| formula | symmetry | system | functional | remark | result |
|---|---|---|---|---|---|
| SnGeSe<sub>4</sub> | P2<sub>1</sub>/c, No. 14 | uniaxial strain ε = +0.8% along [010] | PW91 | doubtful | electronic density of states near the Fermi level (within about 0.4 eV) 0.211 states/eV per atom |
| Nb<sub>2</sub>W<sub>2</sub>Se<sub>5</sub>Te<sub>3</sub> | P3m1, No. 156 | +1% (0001) biaxial strain, out-of-plane dimension fixed | rev-vdW-DF2 | - | electronic density of states near the Fermi level (within about 0.4 eV) 0.421 states/eV per atom; energy relative to the unstrained structure 2.292 meV atom⁻¹; mean in-plane stress σ<sub>∥</sub> (positive = tensile) 1.752 GPa |
| MnRu | Amm2, No. 38 | - | AM05 | - | electronic density of states near the Fermi level (within about 0.4 eV) 1.064 states/eV per atom |
| GaB5N3Sb3 | P-6m2 | - | r2SCAN+rVV10 | - | electronic density of states near the Fermi level (within about 0.4 eV) 0.205 states/eV per atom |
| AuTaO<sub>4</sub> | P2/c, No. 13 | - | PBE | - | electronic density of states near the Fermi level (within about 0.4 eV) 0.357 states/eV per atom |
| MnFePt<sub>2</sub> | P4/mmm, No. 123 | - | r2SCAN | - | electronic density of states near the Fermi level (within about 0.4 eV) 0.539 states/eV per atom; highest spin moment of any atom 3.826 μ_B |
| ZnCd<sub>3</sub>O<sub>4</sub> | Pm-3m, No. 221 | - | PBE | - | electronic density of states near the Fermi level (within about 0.4 eV) 0.047 states/eV per atom |
| RuIr<sub>2</sub>NiSi<sub>8</sub> | Cm, No. 8 | - | PBE | - | electronic density of states near the Fermi level (within about 0.4 eV) 0.359 states/eV per atom |
| Co<sub>3</sub>NiSi<sub>8</sub> | R-3m, No. 166 | at 20 GPa | PBE | - | electronic density of states near the Fermi level (within about 0.4 eV) 0.241 states/eV per atom |
| Ca<sub>3</sub>Cu<sub>2</sub>FeO<sub>6</sub> | P4/mmm, No. 123 | +1% (001) biaxial strain | PBEsol | - | electronic density of states near the Fermi level (within about 0.4 eV) 0.312 states/eV per atom; spin polarization near E<sub>F</sub> -44.95 %; highest spin moment of any atom 2.852 μ_B; energy relative to the unstrained structure 2.755 meV atom⁻¹; mean in-plane stress σ<sub>∥</sub> (positive = tensile) 4.140 GPa |
| TiHf<sub>2</sub>NbO<sub>8</sub> | P2, No. 3 | uniaxial strain ε = -0.75% along [010] | PBEsol | doubtful: the average over energy may be far from the value at the Fermi level itself, and can even change the other way | electronic density of states near the Fermi level (within about 0.4 eV) 0.330 states/eV per atom; spin polarization near E<sub>F</sub> 52.10 % |
| Ti3MoAl8 | Imm2 | - | PBE | - | electronic density of states near the Fermi level (within about 0.4 eV) 0.552 states/eV per atom |
| Si<sub>3</sub>C<sub>2</sub>Ge | Cm, No. 8 | -1.6% (001) biaxial strain | PBE | - | electronic density of states near the Fermi level (within about 0.4 eV) 0.141 states/eV per atom |
| Ti<sub>4</sub>CoNi<sub>3</sub>Si<sub>4</sub> | Pm, No. 6 | - | LDA | - | electronic density of states near the Fermi level (within about 0.4 eV) 0.589 states/eV per atom |
| WVO4 | Pmn21 | -1.5% biaxial strain in the (010) plane | rSCAN | - | electronic density of states near the Fermi level (within about 0.4 eV) 0.328 states/eV per atom; spin polarization near E<sub>F</sub> 43.53 %; highest spin moment of any atom 1.611 μ_B |
| Sr<sub>10</sub>Ge<sub>3</sub>Si<sub>3</sub> | F222, No. 22 | - | PBE | doubtful | electronic density of states near the Fermi level (within about 0.4 eV) 0.441 states/eV per atom |